Calculated properties

Within r²SCAN+rVV10, Zn$_{2}$GaSe$_{3}$I (No. 1) is found to have an average volume per atom of 25.6 A^3/atom. Within HSE06+D3, BiCdO$_{2}$Br (No. 107) is found to have a net magnetic moment μ of 0.00 Bohr magnetons per atom.